* Cu1 Mo2 Nb3 (No. 123): HISS volume 16 Å³ per atom